Computed values

We ran HSE06 ΔSCF on an O atom (bonded to 2 Si at 1.63 to 1.64 Å with an angle of 127°; 7.4 Å into the amorphous SiO2 from the interface) in a stack of structural model 4 of SiO2 on (001)-oriented Si (remark: atoms' shifts narrowly missed their lab check; one small model of the interface) and found that its oxygen 1s binding energy minus its average over the interior of the amorphous SiO2 layer is 0.07 eV.

When an O atom (of a hydroxyl; neighbours Zn at 2.04 Å (which has 5 O), Zn at 2.05 Å (4 O), Ga at 2.11 Å (5 O); H at 0.974 Å; 0.97 Å from the defect) at interstitial H (charge -1; as a hydroxyl; nearest metals Zn at 2.5 Å, Zn at 2.6 Å, Zn at 2.7 Å, Ga at 2.8 Å and Ga at 2.8 Å) in amorphous oxide with a metal composition of In:Ga:Zn = 1:3:6 is calculated with LAK ΔSCF on r2SCAN geometries (remark: a learned potential made the glass; metals trap two of the electrons, and in HSE06 such forms are almost never as stable as charge +1; without the cell's charged background, about 0.2 eV higher per unit of positive charge), the O 1s core-level binding energy shift relative to the O average in the defect-free film is 1.60 eV.

We ran r2SCAN ΔSCF on an O atom (bonded to 2 Hf at 1.97 Å with an angle of 157°; 3.2 Å from the defect's centre; 4.5 Å into the amorphous HfO2 from the electrode's outer plane) at Al on Hf's site (2.4 Å into the amorphous HfO2 from the electrode's outer plane) in a stack of a-HfO2/a-SiO2 between TiN(001) electrodes with 1.7 extra O atoms per nm² (remark: atoms' shifts narrowly missed their lab check; one small model of the interface; includes a wider rearrangement of the stack) and found that its O 1s CLS vs. the same atom with the defect absent is -0.56 eV.

When an O atom (bonded to 2 Hf at 1.91 to 1.99 Å with an angle of 158°; 2.6 Å from the defect's centre; 0.6 Å into the monoclinic HfO2 from the interface) at an O vacancy with added 2 H (charge -2; 1.2 Å into the monoclinic HfO2 from the interface) in a stack of monoclinic HfO2(001) on amorphous SiO2 is calculated with PBEsol ΔSCF on HSE06 geometries (remark: atoms' shifts narrowly missed their lab check; one small model of the interface), the ΔBE of O 1s (reference: mean line inside monoclinic HfO2, defect absent) is -1.49 eV, the O 1s binding energy shift due to initial-state effects, taking as reference the mean line inside the defect-free monoclinic HfO2 layer is -1.37 eV and the O 1s final-state shift relative to the mean line of the defect-free monoclinic HfO2 interior is -0.12 eV.

We ran r2SCAN ΔSCF on an O atom (neighbours In at 2.15 Å (which has 6 O), In at 2.22 Å (6 O), In at 2.26 Å (6 O), In at 2.34 Å (5 O); 3.87 Å from the defect) at an O vacancy (charge +2; the missing O was bonded to 3 In and 1 Zn; nearest metals In at 2.5 Å, In at 2.5 Å, In at 2.6 Å, Zn at 2.7 Å and In at 3.3 Å) in amorphous oxide with a metal composition of In:Ga:Zn = 10:1:1 (remark: not checked against measurements; a learned potential made the glass; without the cell's charged background, about 0.2 eV higher per unit of positive charge) and found that its O 1s core-level binding energy shift relative to the O average in the defect-free film is 0.01 eV.

We ran r2SCAN ΔSCF on HSE06 geometries on an O atom (bonded to 4 Al at 1.87 to 1.93 Å; 4.4 Å into the amorphous Al2O3 from the interface) in a stack of Al2O3 on In-terminated InP(001) (remark: atoms' shifts narrowly missed their lab check; one small model of the interface) and found that its oxygen 1s binding energy minus its average over the interior of the amorphous Al2O3 layer is 0.34 eV.

We ran r2SCAN ΔSCF on a C substitutional on N next to an O substitutional on N (C_N–O_N) in zinc-blende boron nitride (charge 0, atom: O with 4 B at 1.59 to 1.74 Å, part of the defect) (remark: such values missed their lab check) and found that its O 1s XPS chemical shift vs. O on the N site (q = +1) is -0.87 eV, its initial-state term of ΔE_B(O 1s) (reference: O on the N site, defect charge +1) is -0.87 eV and its final-state contribution to the O 1s core-level shift relative to O on the N site in charge state +1 is 0.00 eV.

We ran HSE06 ΔSCF on r2SCAN geometries on a Zn substitutional on Ga next to an interstitial H atom (Zn_Ga–H_i) in β-gallium(III) oxide (charge 0, on the Ga site with 4 O at 1.84 to 1.87 Å, atom: O with 2 Ga at 1.81 to 1.88 Å and 1 Zn at 1.91 Å, 1.9 Å from the defect) (remark: such values missed their lab check) and found that its O 1s binding energy shift with respect to the corresponding site in the pristine bulk is -0.71 eV and its O 1s BE shift referenced to the mean over O sites in the pristine host is -0.58 eV.